1. BaBi2Ca5O6SiSr in Amm2: r²SCAN flatness of the Wulff polyhedron 2.28, percentage of total facet area from the dominant form in the equilibrium morphology 53 %, weighted surface energy of the Wulff shape 0.56 J/m2
2. HgInNi6(10-10) surface in P-6m2: r²SCAN (remark: on the NiHg side of (10−10), next to Ni) E_a(CO2(g) dissociative adsorption, r2SCAN) 0.38 eV, r2SCAN activation energy for dissociation of adsorbed CO2 0.60 eV, E_TS(CO2 dissociation, r²SCAN) 0.38 eV, r2SCAN final-state (FS) energy of CO2 split into neighbouring adsorbates -0.74 eV
3. N5Ti4V in C2/m: r²SCAN atomic volume 9.4 Å^3/atom
4. ordered In0.5Ga0.5F2(100) surface in P2_1/c: r²SCAN (remark: may be polar) surface energy γ 0.92 J/m2